We ran r2SCAN+rVV10 on Ti(NO3)4 (P21/c) and found that its ΔEf is -0.81 eV atom⁻¹.
When orthorhombic LiGe₂SiP₃ (Pmc2₁, no. 26) is calculated with r2SCAN, the ΔEf is -0.28 eV atom⁻¹.
When rhombohedral Sr₄TiO₆ (R-3c, no. 167) is calculated with r2SCAN, the ΔEf is -3.15 eV atom⁻¹.
When monoclinic Mn₂Al₃Si (C2, no. 5) (no spin) is calculated with r2SCAN, the ΔEf is -0.13 eV atom⁻¹.
We ran r2SCAN on cubic RbY₃F₁₀ (Fm-3m, no. 225) and found that its ΔEf is -4.30 eV atom⁻¹.
We ran r2SCAN on trigonal CsSc₃Te₄ (P-3m1, no. 164) and found that its ΔEf is -1.40 eV atom⁻¹.
When rhombohedral KBiO₃ (R-3c, no. 167) is calculated with r2SCAN, the ΔEf is -1.23 eV atom⁻¹.
We ran r2SCAN on Y3Bi2Cu4O6 (P-3m1) and found that its ΔEf is -2.00 eV atom⁻¹.
When monoclinic Ag₅Nb₄O₁₂ (C2/m, no. 12) is calculated with r2SCAN, the ΔEf is -1.92 eV atom⁻¹.
When tetragonal SnGe₂O₆ (P4₂/mnm, no. 136) is calculated with r2SCAN+U, the ΔEf is -1.90 eV atom⁻¹.
We ran r2SCAN+rVV10 on Cu4Zr3S8 (P4332) (no spin) and found that its ΔEf is -1.17 eV atom⁻¹.
We ran r2SCAN+rVV10 on monoclinic NaTiW₅Si₁₂N₂₄ (Pm, no. 6) and found that its ΔEf is -1.18 eV atom⁻¹.
We ran r2SCAN on tetragonal Zr₂N₂Po (I4/mmm, no. 139) and found that its ΔEf is -1.49 eV atom⁻¹.
We ran r2SCAN on NbGaAl2 (I4/mmm) and found that its ΔEf is -0.46 eV atom⁻¹.
We ran r2SCAN on cubic Ba₂BiGaO₆ (Fm-3m, no. 225) and found that its ΔEf is -2.16 eV atom⁻¹.
We ran HSE06+D3 on hexagonal GeO₂ (P6₃/mmc, no. 194) and found that its ΔEf is -0.94 eV atom⁻¹. Experimentally, GeO2 (hexagonal, P3121) has a formation enthalpy of -551 kJ/mol (298 K).